We ran DFT (r2SCAN) on the manganese rhodium tin germanide Mn₂Rh₄SnGe (space group R3̄m) and found that its max. atomic moment is 3.91 Bohr magnetons, its net magnetization is 1.01 T, its abs(P(E_F)) is 70 % and its ferromagnetic stabilization energy relative to the lowest competing magnetic order is 32 meV per magnetic atom.
When Ac₂Th₂O₆Te (space group I4/mmm) is calculated with DD-r2SCANH with spin-orbit coupling, the calculated E_gap is 3.35 eV.
We ran r2SCAN+rVV10 on the mercury tungsten oxide Hg₂WO₄ (space group P2/c) and found that its DOS effective mass of electrons m_de is 1.32 m0, its effective electron mass m_n* in the direction of lowest mass is 0.33 m0, its maximum directional electron effective mass is 1.46 m0, its energy separation to the next conduction band at the CBM is 0.65 eV, its density of states effective mass of holes m_dh is 1.68 m0 and its hole effective mass in the lightest direction is 0.62 m0.
We ran r2SCAN+rVV10 on CsCl-type TlI (space group Pm3̄m) and found that its m_h* along the heaviest direction is 0.57 m0, its VB1–VB2 splitting at the VBM is 1.51 eV, its minimum energy separation to the next conduction band for states near the CBM is 0.00 eV and its minimum splitting between the top two valence bands near the VBM is 0.34 eV.